Calculated properties

Compound	Case	Method	Remark	Energy change per molecule on reaction of the gas with the uncoated surface (negative if energy is released) [eV]	Work function Φ of the uncoated substrate [eV]
clean cobalt (0001) surface	ordered monolayer of the phosphonic acid C4H11O3P (R-PO(OH)2 → RPO3H* + ½ H2, R = butyl), grafting density 4.76 molecules/nm², 1 per simulation cell	r²SCAN+rVV10 on rev-vdW-DF2 geometries	not checked against measurements	-2.15	5.11